formula, space group, system, functional, result
CW, P6̄m2, "unsupported nanowire of diameter 0.85 nm with its axis along [21̄1̄0], made, 16 atoms per unit cell, composition W₈C₈", r2SCAN meta-GGA, broken-bond fraction of the ideal bulk-truncated structure (bulk bonds ≤ 2.64 Å) 25 %; share of atoms with fewer nearest neighbours than in the bulk (ideal cut) 62 %
AlCo, Pm3̄m, "unsupported nanowire of diameter 0.42 nm with its axis along [111], made, 6 atoms per unit cell, composition Al₃Co₃", DFT (PBEsol), broken-bond fraction of the ideal bulk-truncated structure (bulk bonds ≤ 2.93 Å) 57 %; share of atoms with fewer nearest neighbours than in the bulk (ideal cut) 100 %
IrAl, Pm-3m, "free-standing 1.85 nm diameter [100] nanowire, 60 atoms per repeat, as Al30Ir30", r2SCAN meta-GGA, broken-bond fraction of the ideal bulk-truncated structure (bulk bonds ≤ 3.11 Å) 14 %; share of atoms with fewer nearest neighbours than in the bulk (ideal cut) 47 %
Ru₂Si, Pnma, "unsupported nanowire of diameter 0.45 nm with its axis along [010], made, 5 atoms per unit cell, composition Ru₃Si₂", r2SCAN meta-GGA, broken-bond fraction of the ideal bulk-truncated structure (bulk bonds ≤ 2.94 Å) 56 %; share of atoms with fewer nearest neighbours than in the bulk (ideal cut) 100 %
MoP, P6̄m2, "unsupported nanowire of diameter 0.44 nm with its axis along [101̄0], made, 6 atoms per unit cell, composition Mo₃P₃", r2SCAN meta-GGA, broken-bond fraction of the ideal bulk-truncated structure (bulk bonds ≤ 2.94 Å) 56 %; share of atoms with fewer nearest neighbours than in the bulk (ideal cut) 100 %
AlPt, P2₁3, "unsupported nanowire of diameter 0.95 nm with its axis along [100], made, 24 atoms per unit cell, composition Al₁₂Pt₁₂", r2SCAN meta-GGA, broken-bond fraction of the ideal bulk-truncated structure (bulk bonds ≤ 3.12 Å) 28 %; share of atoms with fewer nearest neighbours than in the bulk (ideal cut) 75 %
WSi2, I4/mmm, "free-standing 0.46 nm diameter [100] nanowire, 4 atoms per repeat, as W2Si2", r2SCAN meta-GGA, broken-bond fraction of the ideal bulk-truncated structure (bulk bonds ≤ 3.13 Å) 55 %; share of atoms with fewer nearest neighbours than in the bulk (ideal cut) 100 %
NiSi, Pnma, "unsupported nanowire of diameter 1.19 nm with its axis along [100], made, 48 atoms per unit cell, composition Ni₂₄Si₂₄", r2SCAN meta-GGA, broken-bond fraction of the ideal bulk-truncated structure (bulk bonds ≤ 2.72 Å) 18 %; share of atoms with fewer nearest neighbours than in the bulk (ideal cut) 56 %
Au, Fm3̄m, "unsupported nanowire of diameter 0.55 nm with its axis along [110], made, 4 atoms/cell", r2SCAN meta-GGA, broken-bond fraction of the ideal bulk-truncated structure (bulk bonds ≤ 3.5 Å) 46 %; share of atoms with fewer nearest neighbours than in the bulk (ideal cut) 100 %
AlNi, Pm3̄m, "unsupported nanowire of diameter 1.46 nm with its axis along [110], made, 58 atoms per unit cell, composition Al₂₉Ni₂₉", r2SCAN meta-GGA, broken-bond fraction of the ideal bulk-truncated structure (bulk bonds ≤ 2.97 Å) 18 %; share of atoms with fewer nearest neighbours than in the bulk (ideal cut) 55 %
CoSi, P213, "free-standing 1.21 nm diameter [100] nanowire, 48 atoms per repeat, as Co24Si24", r2SCAN meta-GGA, broken-bond fraction of the ideal bulk-truncated structure (bulk bonds ≤ 2.75 Å) 20 %; share of atoms with fewer nearest neighbours than in the bulk (ideal cut) 58 %
Al₃Sc, Pm3̄m, "unsupported nanowire of diameter 0.78 nm with its axis along [110], made, 16 atoms per unit cell, composition Al₁₂Sc₄", r2SCAN meta-GGA, broken-bond fraction of the ideal bulk-truncated structure (bulk bonds ≤ 3.47 Å) 33 %; share of atoms with fewer nearest neighbours than in the bulk (ideal cut) 88 %
W, Im3̄m, "unsupported nanowire of diameter 0.86 nm with its axis along [111], made, 10 atoms/cell", r2SCAN meta-GGA, broken-bond fraction of the ideal bulk-truncated structure (bulk bonds ≤ 3.3 Å) 31 %; share of atoms with fewer nearest neighbours than in the bulk (ideal cut) 80 %
AlRu, Pm3̄m, "unsupported nanowire of diameter 1.56 nm with its axis along [111], made, 74 atoms per unit cell, composition Al₃₇Ru₃₇", r2SCAN meta-GGA, broken-bond fraction of the ideal bulk-truncated structure (bulk bonds ≤ 3.1 Å) 16 %; share of atoms with fewer nearest neighbours than in the bulk (ideal cut) 49 %
Mo, Im3̄m, "unsupported nanowire of diameter 0.86 nm with its axis along [111], made, 10 atoms/cell", r2SCAN meta-GGA, broken-bond fraction of the ideal bulk-truncated structure (bulk bonds ≤ 3.28 Å) 31 %; share of atoms with fewer nearest neighbours than in the bulk (ideal cut) 80 %
Rh, Fm3̄m, "unsupported nanowire of diameter 0.98 nm with its axis along [100], made, 21 atoms/cell", r2SCAN meta-GGA, broken-bond fraction of the ideal bulk-truncated structure (bulk bonds ≤ 3.23 Å) 27 %; share of atoms with fewer nearest neighbours than in the bulk (ideal cut) 76 %
MoSi₂, I4/mmm, "unsupported nanowire of diameter 0.63 nm with its axis along [001], made, 18 atoms per unit cell, composition Mo₆Si₁₂", r2SCAN meta-GGA, broken-bond fraction of the ideal bulk-truncated structure (bulk bonds ≤ 3.13 Å) 33 %; share of atoms with fewer nearest neighbours than in the bulk (ideal cut) 100 %
Ag, Fm-3m, "free-standing 0.56 nm diameter [111] nanowire, 10 atoms per repeat", r2SCAN meta-GGA, broken-bond fraction of the ideal bulk-truncated structure (bulk bonds ≤ 3.48 Å) 50 %; share of atoms with fewer nearest neighbours than in the bulk (ideal cut) 100 %
AlRh, Pm3̄m, "unsupported nanowire of diameter 0.48 nm with its axis along [100], made, 4 atoms per unit cell, composition Al₂Rh₂", r2SCAN meta-GGA, broken-bond fraction of the ideal bulk-truncated structure (bulk bonds ≤ 3.09 Å) 50 %; share of atoms with fewer nearest neighbours than in the bulk (ideal cut) 100 %
NiSi₂, Fm3̄m, "unsupported nanowire of diameter 0.61 nm with its axis along [100], made, 12 atoms per unit cell, composition Ni₄Si₈", r2SCAN meta-GGA, broken-bond fraction of the ideal bulk-truncated structure (bulk bonds ≤ 2.8 Å) 36 %; share of atoms with fewer nearest neighbours than in the bulk (ideal cut) 92 %
Al, Fm3̄m, "unsupported nanowire of diameter 0.45 nm with its axis along [100], made, 4 atoms/cell", r2SCAN meta-GGA, broken-bond fraction of the ideal bulk-truncated structure (bulk bonds ≤ 3.38 Å) 58 %; share of atoms with fewer nearest neighbours than in the bulk (ideal cut) 100 %
Ta, Im3̄m, "unsupported nanowire of diameter 1.06 nm with its axis along [100], made, 16 atoms/cell", r2SCAN meta-GGA, broken-bond fraction of the ideal bulk-truncated structure (bulk bonds ≤ 3.44 Å) 27 %; share of atoms with fewer nearest neighbours than in the bulk (ideal cut) 75 %
TiAl, P4/mmm, "free-standing 0.63 nm diameter [001] nanowire, indices of the four-atom cell, 8 atoms per repeat, as Al4Ti4", r2SCAN meta-GGA, broken-bond fraction of the ideal bulk-truncated structure (bulk bonds ≤ 3.37 Å) 44 %; share of atoms with fewer nearest neighbours than in the bulk (ideal cut) 100 %
SiTi, Pnma, "unsupported nanowire of diameter 0.42 nm with its axis along [100], made, 6 atoms per unit cell, composition Ti₃Si₃", r2SCAN meta-GGA, broken-bond fraction of the ideal bulk-truncated structure (bulk bonds ≤ 3.08 Å) 58 %; share of atoms with fewer nearest neighbours than in the bulk (ideal cut) 100 %